DFT results

Task: estimate the rev-vdW-DF2 with HSE06 band edges result for interstitial Li in gamma-InSe [R3m] (with the pure elements as reservoirs) (remark: a lower state may be missing; not checked against measurements).
Answer: energy of defect formation with the Fermi level at the gap centre -1.30 eV and equilibrium charge state for a mid-gap Fermi level 1 e

Task: estimate the HSE result for a bismuth-for-magnesium substitution in ordered Mg0.125Zn0.875Se [F-43m] (ordered alloy, chemical potentials referenced to the elemental phases) (remark: not checked against measurements).
Answer: energy of defect formation with the Fermi level at the gap centre 3.47 eV, equilibrium charge state for a mid-gap Fermi level 1 e, energy of formation for net charge +1 with the electron chemical potential at the VBM 2.23 eV and energy of formation for net charge 0 with the electron chemical potential at the VBM 4.41 eV

Task: estimate the HSE result for Ir on La's site in hexagonal La2O3 [P-3m1] (with the pure elements as reservoirs) (remark: a hybrid suits this metal reservoir poorly; not checked against measurements).
Answer: energy of defect formation with the Fermi level at the gap centre 8.41 eV, equilibrium charge state for a mid-gap Fermi level 0.00 e, energy of formation for net charge +3 with the electron chemical potential at the VBM 3.28 eV, energy of formation for net charge +2 with the electron chemical potential at the VBM 4.80 eV, energy of formation for net charge +1 with the electron chemical potential at the VBM 6.55 eV and energy of formation for net charge 0 with the electron chemical potential at the VBM 8.41 eV

Q: What does r2SCAN+rVV10 with HSE06 band edges give for lithium in an interstitial position in ordered InAs0.25P0.75 [P-43m] (ordered alloy, chemical potentials referenced to the elemental phases) (remark: a lower state may be missing; not checked against measurements)?
A: The energy of defect formation with the Fermi level at the gap centre is -1.00 eV and the equilibrium charge state for a mid-gap Fermi level is 1 e.

Q: What does rev-vdW-DF2 with HSE06 band edges give for an erbium-for-aluminum substitution in Al2MgO4 spinel [Fd-3m] (μ_i = μ_i(pure element) for every species) (remark: the guest's 4f shell is frozen; not checked against measurements)?
A: The energy of defect formation with the Fermi level at the gap centre is 1.10 eV and the equilibrium charge state for a mid-gap Fermi level is 0.00 e.

Task: estimate the rev-vdW-DF2 with HSE06 band edges result for Se on O's site in HfZrO4 [P21] (an ordered alloy, on the 2a site with 2 Zr + 1 Hf + 1 O neighbours at a mean 2.21 Å, with the pure elements as reservoirs) (remark: not checked against measurements).
Answer: energy of defect formation with the Fermi level at the gap centre 6.63 eV and equilibrium charge state for a mid-gap Fermi level 0.00 e

Q: What does rev-vdW-DF2 with HSE06 band edges give for molybdenum in an interstitial position in rhombohedral AlLaO3 [R-3c] (μ_i = μ_i(pure element) for every species) (remark: a lower state may be missing; not checked against measurements)?
A: The energy of defect formation with the Fermi level at the gap centre is 8.84 eV and the equilibrium charge state for a mid-gap Fermi level is 3 e.

Q: What does rev-vdW-DF2 with HSE06 band edges give for a scandium-for-zinc substitution in ordered Mg0.25Zn0.75Se [P-43m] (ordered alloy, chemical potentials referenced to the elemental phases) (remark: not checked against measurements)?
A: The energy of defect formation with the Fermi level at the gap centre is -1.67 eV and the equilibrium charge state for a mid-gap Fermi level is 1 e.

Q: What does rev-vdW-DF2 with HSE06 band edges give for a bromine-for-oxygen substitution in cubic O3Sc2 (μ_i = μ_i(pure element) for every species) (remark: not checked against measurements)?
A: The energy of defect formation with the Fermi level at the gap centre is 5.30 eV and the equilibrium charge state for a mid-gap Fermi level is 1 e.

Q: What does HSE give for interstitial Pd in InAlP2 [P-4m2] (with the pure elements as reservoirs) (remark: a lower state may be missing; a hybrid suits this metal reservoir poorly; not checked against measurements)?
A: The energy of defect formation with the Fermi level at the gap centre is 0.33 eV, the equilibrium charge state for a mid-gap Fermi level is 0.00 e, the energy of formation for net charge +1 with the electron chemical potential at the VBM is 0.22 eV and the energy of formation for net charge 0 with the electron chemical potential at the VBM is 0.33 eV.

Q: What does r2SCAN with HSE06 band edges give for a platinum-for-strontium substitution in tausonite (O3SrTi) (μ_i = μ_i(pure element) for every species) (remark: not checked against measurements)?
A: The energy of defect formation with the Fermi level at the gap centre is 8.06 eV and the equilibrium charge state for a mid-gap Fermi level is 0.00 e.

Q: What does HSE give for a cadmium-for-boron substitution in BN [F-43m] (μ_i = μ_i(pure element) for every species) (remark: not converged with the cell's size; not checked against measurements)?
A: The energy of defect formation with the Fermi level at the gap centre is 11.22 eV, the equilibrium charge state for a mid-gap Fermi level is -1 e and the energy of formation for net charge -1 with the electron chemical potential at the VBM is 14.12 eV.

Q: What does HSE give for Au on Ge's site in alpha-GeSe [Pnma] (with the pure elements as reservoirs) (remark: not checked against measurements)?
A: The energy of defect formation with the Fermi level at the gap centre is 0.68 eV, the equilibrium charge state for a mid-gap Fermi level is -1 e, the energy of formation for net charge 0 with the electron chemical potential at the VBM is 1.23 eV, the energy of formation for net charge -1 with the electron chemical potential at the VBM is 1.36 eV and the energy of formation for net charge -3 with the electron chemical potential at the VBM is 3.89 eV.

Q: What does HSE give for Gd on B's site in zinc-blende BP [F-43m] (with the pure elements as reservoirs) (remark: not converged with the cell's size; the guest's 4f shell is frozen; not checked against measurements)?
A: The energy of defect formation with the Fermi level at the gap centre is 5.68 eV, the equilibrium charge state for a mid-gap Fermi level is 0.00 e, the energy of formation for net charge +1 with the electron chemical potential at the VBM is 5.29 eV and the energy of formation for net charge 0 with the electron chemical potential at the VBM is 5.68 eV.

Q: What does rev-vdW-DF2 with HSE06 band edges give for silver in an interstitial position in ordered GeSe0.75S0.25 [P-1] (ordered alloy, chemical potentials referenced to the elemental phases) (remark: a lower state may be missing; not checked against measurements)?
A: The energy of defect formation with the Fermi level at the gap centre is 1.24 eV and the equilibrium charge state for a mid-gap Fermi level is 1 e.

Q: What does rev-vdW-DF2 with HSE06 band edges give for an indium-for-gallium substitution in ordered Ga0.25Al0.75P [P-43m] (ordered alloy, chemical potentials referenced to the elemental phases) (remark: not checked against measurements)?
A: The energy of defect formation with the Fermi level at the gap centre is 0.56 eV and the equilibrium charge state for a mid-gap Fermi level is 0.00 e.

Q: What does r2SCAN with HSE06 band edges give for a sulfur-for-oxygen substitution in ordered Mg0.5Zn0.5O [Pmc21] (ordered alloy, substitution at a 2a site surrounded by 2 magnesium and 2 zinc atoms on average 1.98 Å away, atoms exchanged with the pure elemental phases) (remark: not checked against measurements)?
A: The energy of defect formation with the Fermi level at the gap centre is 2.71 eV and the equilibrium charge state for a mid-gap Fermi level is 0.00 e.

Q: What does HSE give for a boron-for-aluminum substitution in ordered Ga0.875Al0.125As [F-43m] (ordered alloy, chemical potentials referenced to the elemental phases) (remark: not checked against measurements)?
A: The energy of defect formation with the Fermi level at the gap centre is 2.00 eV, the equilibrium charge state for a mid-gap Fermi level is 0.00 e and the energy of formation for net charge 0 with the electron chemical potential at the VBM is 2.00 eV.

Q: What does r2SCAN+rVV10 with HSE06 band edges give for interstitial Ni in monoclinic As2Se3 [P21/c] (in the growth that favours it most, with chemical potentials relative to the elements of -0.76 eV for Ni) (remark: a lower state may be missing; not checked against measurements)?
A: The energy of defect formation with the Fermi level at the gap centre is 1.00 eV.

Q: What does rev-vdW-DF2 with HSE06 band edges give for a germanium-for-zinc substitution in ordered ZnSe0.25S0.75 [P-43m] (ordered alloy, chemical potentials referenced to the elemental phases) (remark: not checked against measurements)?
A: The energy of defect formation with the Fermi level at the gap centre is 2.07 eV and the equilibrium charge state for a mid-gap Fermi level is 0.00 e.

Task: estimate the HSE result for a bismuth-for-aluminum substitution in ordered Ga0.125Al0.875N [Cm] (ordered alloy, Wyckoff position 4b coordinated by 4 N atoms at 1.89 Å on average, using elemental reservoirs) (remark: not checked against measurements).
Answer: energy of defect formation with the Fermi level at the gap centre 7.75 eV, equilibrium charge state for a mid-gap Fermi level 0.00 e, energy of formation for net charge +2 with the electron chemical potential at the VBM 3.30 eV, energy of formation for net charge +1 with the electron chemical potential at the VBM 5.18 eV, energy of formation for net charge 0 with the electron chemical potential at the VBM 7.75 eV and energy of formation for net charge -1 with the electron chemical potential at the VBM 12.47 eV

Q: What does r2SCAN with HSE06 band edges give for a cadmium-for-hafnium substitution in zircon-type HfO4Si (μ_i = μ_i(pure element) for every species) (remark: not checked against measurements)?
A: The energy of defect formation with the Fermi level at the gap centre is 7.87 eV and the equilibrium charge state for a mid-gap Fermi level is -2 e.

Task: estimate the r2SCAN with HSE06 band edges result for a vanadium-for-copper substitution in cuprite (Cu2O) (μ_i = μ_i(pure element) for every species) (remark: not checked against measurements).
Answer: energy of defect formation with the Fermi level at the gap centre -0.41 eV and equilibrium charge state for a mid-gap Fermi level 1 e

Task: estimate the HSE result for a zinc-for-aluminum substitution in ordered In0.25Al0.75As [P-43m] (ordered alloy, chemical potentials referenced to the elemental phases) (remark: not checked against measurements).
Answer: energy of defect formation with the Fermi level at the gap centre 0.66 eV, equilibrium charge state for a mid-gap Fermi level -1 e, energy of formation for net charge 0 with the electron chemical potential at the VBM 1.46 eV and energy of formation for net charge -1 with the electron chemical potential at the VBM 1.74 eV

Q: What does r2SCAN with HSE06 band edges give for Li on Ti's site in tetragonal BaTiO3 [P4mm] (with the pure elements as reservoirs) (remark: the perfect host is probably unstable at 0 K; not checked against measurements)?
A: The energy of defect formation with the Fermi level at the gap centre is 6.42 eV and the equilibrium charge state for a mid-gap Fermi level is -3 e.

Task: estimate the r2SCAN+rVV10 with HSE06 band edges result for Zn on Cd's site in zinc-blende CdTe [F-43m] (with the pure elements as reservoirs) (remark: not checked against measurements).
Answer: energy of defect formation with the Fermi level at the gap centre 0.04 eV and equilibrium charge state for a mid-gap Fermi level 0.00 e

Task: estimate the rev-vdW-DF2 with HSE06 band edges result for silver in an interstitial position in α-CaF2 (μ_i = μ_i(pure element) for every species) (remark: a lower state may be missing; not checked against measurements).
Answer: energy of defect formation with the Fermi level at the gap centre 3.37 eV and equilibrium charge state for a mid-gap Fermi level 1 e

Q: What does HSE give for oxygen in an interstitial position in Al3N4Y [Cm] (ordered alloy, chemical potentials referenced to the elemental phases) (remark: a lower state may be missing; not checked against measurements)?
A: The energy of defect formation with the Fermi level at the gap centre is -1.10 eV, the equilibrium charge state for a mid-gap Fermi level is 0.00 e, the energy of formation for net charge 0 with the electron chemical potential at the VBM is -1.10 eV and the energy of formation for net charge -2 with the electron chemical potential at the VBM is 3.42 eV.

Task: estimate the rev-vdW-DF2 with HSE06 band edges result for gold in an interstitial position in wurtzite InN [P63mc] (μ_i = μ_i(pure element) for every species) (remark: an unsure finite-size correction; a lower state may be missing; not checked against measurements).
Answer: energy of defect formation with the Fermi level at the gap centre 3.00 eV and equilibrium charge state for a mid-gap Fermi level 1 e

Q: What does r2SCAN with HSE06 band edges give for palladium in an interstitial position in ordered Sc0.125Al0.875N [Cm] (ordered alloy, chemical potentials referenced to the elemental phases) (remark: a lower state may be missing; not converged with the cell's size; not checked against measurements)?
A: The energy of defect formation with the Fermi level at the gap centre is 5.08 eV and the equilibrium charge state for a mid-gap Fermi level is 0.00 e.

Task: estimate the r2SCAN+rVV10 with HSE06 band edges result for vanadium (V, which isn't a vacancy) on Ga's site in zinc-blende GaSb [F-43m] (with the pure elements as reservoirs) (remark: an unsure finite-size correction; not checked against measurements).
Answer: energy of defect formation with the Fermi level at the gap centre 1.20 eV and equilibrium charge state for a mid-gap Fermi level 0.00 e

Q: What does rev-vdW-DF2 with HSE06 band edges give for a gold-for-yttrium substitution in trigonal FOY (μ_i = μ_i(pure element) for every species) (remark: not checked against measurements)?
A: The energy of defect formation with the Fermi level at the gap centre is 10.38 eV and the equilibrium charge state for a mid-gap Fermi level is -2 e.